SrNiGe (space group Pnma), r2SCAN structure, axes b < a < c by LAK -> ballistic conductance per unit area across the (111) plane 0.289 ×10¹⁵ S/m²
bare W(110), surface W atom (bonded to 10 W, and to 3 O of the adsorbate; 0.1 Å below the adsorbate-free surface's top heavy atom) beside intact adsorbed RuO4, coverage 0.88 per nm² by RPBE ΔSCF on r²SCAN+rVV10 geometries (remark: its lab check passed, but had no case like this; partly dissociated, with a bond stretched by over 18%; at best metastable, as a reacted form is lower) -> W 4f7/2 XPS peak position on a Fermi-referenced binding-energy scale calibrated with one measured line 31.68 eV, binding energy offset of the tungsten 4f7/2 photoemission peak from the substrate's own peak 0.28 eV
BH₃/Ni(111) adsorption system by rev-vdW-DF2 (remark: this method missed its lab check) -> ΔE_ads (negative for stable adsorption) -2.28 eV
5-atom aluminum nucleus on the clean α-Al₂O₃(0001) surface, most stable 3D or vertical isomer by r²SCAN+rVV10 -> minimum Al-Al interatomic distance in the cluster 2.56 angstrom, minimum distance to surface O atoms 1.87 angstrom, Hirshfeld-partitioned net spin moment on the supported cluster 0.3 Bohr magnetons, cluster–substrate binding energy excluding the relaxation of the detached cluster (positive = bound) 7.88 eV